DFT results

crystal, symmetry, case, method, remark, isotropic hyperfine interaction with the ²⁹Si nucleus [MHz], ²⁹Si dipolar hyperfine coupling T (A∥ = a_iso + 2T) [MHz]
4H-SiC, P63mc, "As-Sc pair (As_Si–Sc_Si), 4H polytype, charge +1, spin 1/2, on the hexagonal site of Si and the quasi-cubic site of Si, about Cs symmetry, nucleus: Si with 4 C at 1.86 to 1.90 Å, 1.88 Å from the atom with the most spin", DFT-HSE06, the isotropic part lacks core polarization, 27.8, 0.49